First-principles data

GGA-PBE gives orthorhombic Pt$_2$GeSi (Pmn2$_1$) (+3% biaxial strain in the (001) plane) a distance from silicon to the furthest atom in its first coordination sphere of 2.730 Å and a lattice strain perpendicular to the (001) planes of -2.958 %.

PBE+U predicts that orthorhombic Ba$_3$Fe$_2$TiO$_8$ (Ama2) has a highest spin moment of any atom of 4.180 μB.

GGA-PBE gives orthorhombic zinc orthostannate (Zn$_2$SnO$_4$) (Pbam) (+1% biaxial strain in the (001) plane) (remark: doubtful) a directional harmonic mean hole mass ⟨1/m$_h$*⟩⁻¹ of 5.214 m₀.

GGA-PBE predicts that rhombohedral ZrMoN$_2$ (R$\bar{3}$m) has a near-Fermi-level density of states (DOS, window half-width ≈ 0.2 eV) of 0.551 states/eV per atom and an average Fermi velocity of 4.672 10⁵ m/s.